First-principles data

HSE06 run on HfSnTe4 (hafnium tin telluride) (#36) finished: computed min. direct gap = 0.68 eV, computed energy gap including spin-orbit interaction = 0.50 eV, computed E_g^dir (with SOC) = 0.57 eV
HSE06 run on SrBi2Te4 (strontium bismuth telluride) (#63) finished: computed min. direct gap = 1.07 eV, computed energy gap including spin-orbit interaction = 0.00 eV
r2SCAN run on AgIrF5 (silver iridium fluoride) (#15) finished: computed min. direct gap = 0.52 eV
r2SCAN run on YNbPd2Sn2 intermetallic (#31) finished: computed min. direct gap = 0.59 eV, computed energy gap including spin-orbit interaction = 0.42 eV